DFT results

Within r²SCAN, Sr₂Ni₂ZrS₅ (C2/m) is found to have an average QTAIM atomic volume of Sr of 18.0 Å^3, an average QTAIM atomic volume of Ni of 12.3 Å^3, an average QTAIM atomic volume of Zr of 12.8 Å^3 and an average QTAIM atomic volume of S of 25.3 Å^3.

Within r²SCAN, CaPdO₃ (P2₁/m) is found to have an average QTAIM atomic volume of Ca of 10.9 Å^3, an average QTAIM atomic volume of Pd of 11.1 Å^3 and an average QTAIM atomic volume of O of 11.5 Å^3.

Within r²SCAN, La₄AgC (C2/c) is found to have an average QTAIM atomic volume of La of 31.0 Å^3, an average QTAIM atomic volume of Ag of 38.0 Å^3 and an average QTAIM atomic volume of C of 18.2 Å^3.

Zn₁₂InAl₆ (R3̄m) was studied in r²SCAN, where its average QTAIM atomic volume of Zn equals 18.2 Å^3, its average QTAIM atomic volume of In equals 24.2 Å^3 and its average QTAIM atomic volume of Al equals 13.4 Å^3.

Within r²SCAN, CrPt₉Sb₂ (P4/mmm) is found to have an average QTAIM atomic volume of Cr of 9.9 Å^3, an average QTAIM atomic volume of Pt of 17.0 Å^3 and an average QTAIM atomic volume of Sb of 14.9 Å^3.

Al₃CrO₆ (Pc) was studied in r²SCAN+U, where its average QTAIM atomic volume of Al equals 3.2 Å^3, its average QTAIM atomic volume of Cr equals 7.5 Å^3 and its average QTAIM atomic volume of O equals 11.9 Å^3.

Within r²SCAN, elpasolite K₂LiScF₆ (Fm3̄m) is found to have an average QTAIM atomic volume of K of 17.8 Å^3, an average QTAIM atomic volume of Li of 3.0 Å^3, an average QTAIM atomic volume of Sc of 7.9 Å^3 and an average QTAIM atomic volume of F of 14.5 Å^3.

Within r²SCAN, Ca₃Zn₆Sn₅ (Pmmn) is found to have an average QTAIM atomic volume of Ca of 15.1 Å^3, an average QTAIM atomic volume of Zn of 19.1 Å^3 and an average QTAIM atomic volume of Sn of 31.1 Å^3.

Rb₂UBr₆ (Fm3̄m) was studied in r²SCAN+U, where its average QTAIM atomic volume of Rb equals 32.3 Å^3, its average QTAIM atomic volume of U equals 19.8 Å^3 and its average QTAIM atomic volume of Br equals 41.9 Å^3.

MgInSi (P2₁/m) was studied in r²SCAN, where its average QTAIM atomic volume of Mg equals 7.0 Å^3, its average QTAIM atomic volume of In equals 30.9 Å^3 and its average QTAIM atomic volume of Si equals 28.0 Å^3.

RuRhPt₂ (I4̄m2) was studied in r²SCAN, where its average QTAIM atomic volume of Ru equals 13.2 Å^3, its average QTAIM atomic volume of Rh equals 13.4 Å^3 and its average QTAIM atomic volume of Pt equals 15.5 Å^3.

Li₄Co₃V(PO₄)₄ (Pm) was studied in r²SCAN+U, where its average QTAIM atomic volume of Li equals 3.1 Å^3, its average QTAIM atomic volume of Co equals 9.7 Å^3, its average QTAIM atomic volume of V equals 10.5 Å^3, its average QTAIM atomic volume of P equals 2.8 Å^3 and its average QTAIM atomic volume of O equals 13.9 Å^3.